DFT results

According to r²SCAN, C on O's site in HfZrO4 [Pc] (on the O site with 2 Hf + 2 Zr neighbours at a mean 2.19 Å, net spin 0 μB at charge +4 and 1 μB at charge +3, in a metastable form at charge +4) (remark: it has rearranged away from the named sites; the host also self-traps holes; such energies were too low in their lab check) has an E_em^vert (h⁺ capture, initial q = +3) of 0.33 eV and a Franck-Condon photoionization energy for hole release from charge +4 of 3.00 eV.

According to ωB97M-V//r2SCAN+rVV10, O3 adsorbed on fluorinated α-Al2O3(0001), with 5.1 terminal F and 5.1 bridging F per nm² (coverage 0.73 per nm², intact) (remark: not checked against measurements) has an adsorption energy, defined as E(adsorbate/surface) − E(surface) − E(free adsorbate) of -0.60 eV.